Simulation summary

According to DFT-r2SCAN, a (001)-oriented surface of Y4CoPd (space group C2/c, No. 15) (film 10.2 angstroms in thickness) has a calculated bandgap of 0.0 eV.

According to PET-MAD-S 1.6 (machine-learned potential), BaSrGe (space group F-43m) has an atomic volume of 40 Å³/atom.

At the rev-vdW-DF2 level, Sr2TeS (space group P4/mmm) shows an atomic volume of 33 Å³/atom.

According to BLYP+D3, the neutral point defect H_i in Sr2TlSbO6 (space group R-3, No. 148) (30-atom cell, chemical potentials of the pure elements) (remark: doubtful: it includes the strain energy of another functional's geometry) has an energy of formation of -0.4 eV.

At the DFT (LDA) level, a (100)-oriented surface of AgZnPO4 (space group I-4, No. 82) (film 10.2 angstroms in thickness) shows an E_vac − E_CBM of 5.3 eV.

At the PBEsol+DMFT level, the point defect Pd_Ta in Ta2O5 (space group Cmmm, No. 65) (substitution level 1/8) shows a maximum dynamically screened moment of a d shell in the paramagnetic state of 0.119 μ_B and a maximum short-time (τ = 0) d-shell moment of 1.154 μ_B.

According to HSE12s, the (11-20) surface of RbKAg2Te2 (space group P-3m1) (7.1 Å film) has an E_vac − E_CBM of 2.7 eV.

At the LAK level, Mg4Zn4S3O2SeTe2 (space group Pmm2, No. 25) (remark: doubtful: it includes the strain energy of another functional's geometry) shows an E_f of -1.2 eV/atom.

According to r²SCAN+rVV10, Ni5AlSe2 (space group I4/mmm, No. 139) has a lattice parameter along the a axis of 3.545 Å, a c lattice constant of 18.27 Å, a density ρ of 6.919 g/cc, a mean nearest-neighbour (NN) spacing of 2.353 Å and a mean Se–neighbor distance (4 nearest neighbors) of 2.306 Å.

At the DFT-r2SCAN level, a (0001)-oriented surface of C40 NbSi2 (film 6.6 angstroms in thickness) shows a mean nearest-neighbour (NN) spacing of 2.588 Å, a separation of the film's two opposite outermost atomic planes of 4.465 Å and a shortest interatomic distance d_min of 2.563 Å.

According to mBEEF, a neutral V vacancy (next to 4 Mo and 4 V) in V3Mo (space group Fm-3m) (32-atom cell, V-rich) (remark: doubtful: it includes the strain energy of another functional's geometry) has an energy of formation of 2.8 eV.

At the MACE-MPA-0 (machine-learned potential) level, the neutral point defect B_i in PtNi5GeSi5 (space group Pm, No. 6) (24-atom cell, chemical potentials of the pure elements) shows an energy of formation of 1.5 eV.

According to EV93, MgCdZnS3 (space group Cm) has a calculated largest gap near EF of 2.774 eV and a calculated energy gap between occupied and unoccupied states of 2.774 eV.

At the SevenNet-0 (machine-learned potential) level, the point defect Se_B in YB6 (space group Pm-3m, No. 221) (substitution level 1/24) shows a substitution energy of 1.6 eV.

At the DFT-HSE06 level, the neutral point defect V_Zn in Sc2Zn2O5 (space group P-3m1, No. 164) (36-atom cell, chemical potentials of the pure elements) (remark: doubtful: it includes the strain energy of another functional's geometry) shows an energy of formation of 6.3 eV.

According to DFT-PBEsol, Y3Pt2Cd4 (space group C2/m, No. 12) has an average DOS within approximately ±0.4 eV of the Fermi level of 0.451 states/eV per atom.